Calculations on Pd<sub>3</sub>Au<sub>3</sub>Ag [P6<sub>3</sub>/m, no. 176] with r²SCAN+SOC (remark: doubtful: it includes the strain energy of another functional's geometry) yield a formation energy from the elements of -0.09 eV/atom.
Calculations on neutral V<sub>Y</sub> in Y<sub>6</sub>In<sub>2</sub>CO [Fm-3m, no. 225] (30-atom cell, from the pure elements) with HSE06 (remark: doubtful: it includes the strain energy of another functional's geometry) yield an E<sub>f</sub> of 2.03 eV.
With HSE06, we obtain for a CsAgTeCl<sub>6</sub>(11-20) slab [P312, no. 149] (10.4 Å film) (remark: doubtful: it includes the strain energy of another functional's geometry) a γ<sub>surf</sub> of 0.12 J m⁻².
With HSE06, we obtain for neutral La<sub>i</sub> in La<sub>2</sub>PdAs<sub>2</sub> [P6<sub>3</sub>/mmc, no. 194] (30-atom cell) a DOS within ~0.4 eV of E<sub>F</sub> of 0.217 states/eV per atom.
With DD-r²SCANH, we obtain for CsNiBr<sub>3</sub> [P6<sub>3</sub>/mmc, no. 194] a theoretical max. energy gap near E<sub>F</sub> of 4.738 eV, a theoretical energy gap between occupied and unoccupied states of 4.738 eV and a largest on-site spin moment of 1.674 μ_B.
With r²SCAN+D3(BJ), we obtain for S1 Sb4 Se1 Te4 [Pm, monoclinic] an atomic volume of 30.8 Å³/atom.
Calculations on Ag<sub>12</sub>SnGeS<sub>2</sub>O<sub>16</sub> [I-4m2, no. 119] with MACE-MPA-0 (machine-learned potential) yield a shear modulus (VRH average) of 19.33 GPa, a VRH Young's modulus of 52.23 GPa, a maximum zone-centre vibrational frequency of the computational cell of 964.2 cm^-1, an E<sub>mix</sub> (ref. Ag<sub>6</sub>GeSO<sub>8</sub> and Ag<sub>6</sub>SnSO<sub>8</sub>, both I41/amd) of 0.547 meV atom⁻¹, a ν<sub>H</sub> of 0.351 and a polycrystalline longitudinal elastic wave velocity v<sub>l</sub> of 3.670 km s⁻¹.
Calculations on Se<sub>S</sub> (site 3 of 4) in TiSn<sub>3</sub>S<sub>8</sub> [P-3m1, no. 164] (1 in 24) with HSE06+D3(BJ) yield a theoretical max. energy gap near E<sub>F</sub> of 1.314 eV and a theoretical energy gap between occupied and unoccupied states of 1.314 eV.
With GGA-PBEsol, we obtain for a Fe<sub>3</sub>Pt(100) slab [I4/mmm, no. 139] (3.7 Å film) a net magnetic moment μ of 2.32 μ_B/atom.
With r²SCAN, we obtain for neutral V<sub>Sc</sub> (4-fold site) in Sc<sub>5</sub>CuS<sub>8</sub> [F-43m, no. 216] (28-atom cell, from the pure elements) an E<sub>f</sub> of 7.59 eV.
With HSE06, we obtain for Li substituting for In in PtIn2 [Fm-3m] (1 in 16) a DOS within ~0.4 eV of E<sub>F</sub> of 0.331 states/eV per atom.
With GGA-PBEsol, we obtain for a RhAl<sub>3</sub>(0001) slab [P6<sub>3</sub>/mmc, no. 194] (7.7 Å film) a γ<sub>surf</sub> of 1.59 J m⁻².
Calculations on YGe [I4<sub>1</sub>/amd, no. 141] with LDA yield a DOS within ~0.2 eV of E<sub>F</sub> of 0.709 states/eV per atom.
Calculations on an Au<sub>5</sub>Zn<sub>2</sub>Al<sub>2</sub>(010) slab [C2/m, no. 12] (8.7 Å film) with r²SCAN yield a DOS within ~0.2 eV of E<sub>F</sub> of 0.306 states/eV per atom.
With LDA, we obtain for Pt<sub>4</sub>S<sub>6</sub>SeTe [P3m1, no. 156] a DOS within ~0.4 eV of E<sub>F</sub> of 0.213 states/eV per atom.
With PBEsol+U, we obtain for Mg<sub>Mo</sub> in scheelite-type SrMoO<sub>4</sub> [I4<sub>1</sub>/a, no. 88] (1 in 4) a net magnetic moment of the simulation cell (spin only) of 4 μ_B and a largest on-site spin moment of 0.821 μ_B.